Simulation summary

| crystal | system | theory | remark | result |
|---|---|---|---|---|
| Al vacancy near the interface of Si3N4 on the polar faces of Al0.25Ga0.75N | interface 1, metal-polar (0001) surface of Al0.25Ga0.75N adjoining Si3N4: site 3.2 Å within Al0.25Ga0.75N, bonded to 4 N | TASK | one site in one model; a broken-symmetry spin state; the same calculation in HSE06 missed its lab check | (+1/0) charge transition level above the VBM of Al0.25Ga0.75N 0.28 eV |
| near-interface O_i at the Al0.25Ga0.75N(0001)/Al2O3 interface | 0.9 Å into the amorphous Al2O3 from interface 1, the Ga face, (0001), of Al0.25Ga0.75N against Al2O3, bonded to 3 Al at charge +1, bonded to 3 Al at charge -2 | HSE06 | one site in one model; the defect moves or rebonds away from this site; this method missed its lab check | (0/-2) charge transition level above the VBM of Al0.25Ga0.75N 1.76 eV; energy from the 0/-2 defect transition level up to the Al0.25Ga0.75N CBM 1.96 eV; (0/-2) charge transition level above the VBM of amorphous Al2O3 2.06 eV; conduction band minimum of amorphous Al2O3 minus the (0/-2) charge transition level 3.38 eV |